Calculated properties

Compound & Functional & Remark & Result \\
\hline
Ru adatom on a pseudomorphic monolayer of Rh on Ru(0001) & r2SCAN+rVV10 & the added element's arrangement is assumed & shortest interatomic distance to Rh at the equilibrium adsorption site (lowest in energy) 2.46 Å; adatom height at the lowest-energy site, relative to the outermost atom of the clean surface 1.88 Å; Bader charge in the most favourable adsorption site 0.24 e; absolute value of the Hirshfeld-projected spin moment on the adatom, most stable site 2.50 μB; energy in the hcp hollow less that in the fcc hollow -0.123 eV \\
single H adatom on the Rh(111) surface & PBEsol & - & nearest-neighbor Rh distance at the saddle point of the minimum-barrier hop 1.75 Å; vertical distance above the clean surface's outermost atom at the saddle of the minimum-barrier hop 1.13 Å; q$_{Bader}$(TS), lowest-barrier hop -0.11 e; adatom spin moment magnitude (Hirshfeld) at the lowest-barrier hopping saddle point 0.00 μB \\